Simulation summary

r2SCAN+rVV10 run on methylated amorphous SiO2 as a model for SiOCH, with 2.8 Si–CH3 nm⁻² and 1.4 OH nm⁻², tricarbonyl(cycloheptatriene)molybdenum adsorbed, simulation cell cross-section 1.45 nm² (remark: not checked against measurements; one patch of a glass that a learned potential made; the slab may have a lower form) finished: non-dissociative adsorption energy (negative if bound) = -0.82 eV
optB88-vdW//r2SCAN+rVV10 run on non-crystalline Si3N4 with 4.3 surface NH2 and 4.3 surface NH per square nanometer, dicarbonyl(cyclopentadienyl)(ethyl)ruthenium adsorbed on a full inhibitor layer of acetic acid (bound by AcOH + NH2* → C2H3O2* + NH3; 4.3 per nm²), less one molecule per cell,, simulation cell cross-section 1.16 nm² (remark: not checked against measurements; one patch of a glass that a learned potential made; the slab has a lower form) finished: non-dissociative adsorption energy (negative if bound) = -1.03 eV
rev-vdW-DF2//r2SCAN+rVV10 run on clean TiN(100), MoCl5 adsorbed on a full inhibitor layer of 1-hexyne (bound by BuCCH → C6H9* + ½ H2; 5.6 per nm²), simulation cell cross-section 1.78 nm² (remark: not checked against measurements; it binds more strongly between the inhibitors; the adsorbed precursor is ionized, so this holds only at about one per cell) finished: non-dissociative adsorption energy (negative if bound) = -0.96 eV
r2SCAN+rVV10 run on a-Al2O3 (7.2 OH/nm²), tetrakis(dimethylamido)molybdenum adsorbed on a full inhibitor layer of acetylacetone (enol) (bound by Hacac + OH* → C5H7O2* + H2O; 3.6 per nm²), simulation cell cross-section 1.11 nm² (remark: not checked against measurements; one patch of a glass that a learned potential made; the slab has a lower form) finished: non-dissociative adsorption energy (negative if bound) = -0.64 eV